Calculated properties

Crystal; Symmetry; Functional; Result
ZrNiIrSn; F-43m; r²SCAN; "unscreened plasma frequency 3.88 eV; vF,rms 3.65 ×10⁵ m/s; interconnect figure of merit ρλ 12.3 ×10⁻¹⁶ Ω m²"
LaYRh2In4; Amm2; r²SCAN; ρλ product along the least favorable axis 20.8 ×10⁻¹⁶ Ω m²
BaYAu2; P4/mmm; r²SCAN; "average Bader charge of Ba 1.17 e; average Bader charge of Y 1.75 e; average Bader charge of Au -1.46 e"
Rb2CrBrCl3; Aea2; r2SCAN+U+rVV10; "chlorine 3p occupation number per atom 5.7; centre of gravity of the occupied Cl 3p states with respect to the top of the valence band -3.79 eV"